[r²SCAN molecular dynamics] clean (211)-oriented molybdenum surface, recoil ejection of Mo from the surface, outward kick perpendicular to the surface on the Mo atom (12 Mo-Mo surface bonds, 1.05 Å below the top atom), 0.97 nm² supercell at 0 K (remark: this method missed its lab check on differences between elements' cohesive energies; from the kinematics of one elastic head-on hit from behind, so not a sputtering threshold): kinematic minimum of the He ion energy for producing the threshold recoil = 57.8 eV, kinematic minimum of the Ne ion energy for producing the threshold recoil = 15.5 eV, kinematic minimum of the Ar ion energy for producing the threshold recoil = 10.7 eV, kinematic minimum of the Kr ion energy for producing the threshold recoil = 8.93 eV, kinematic minimum of the Xe ion energy for producing the threshold recoil = 9.11 eV, electron energy E_e required to produce the threshold recoil in a head-on elastic collision = 300 keV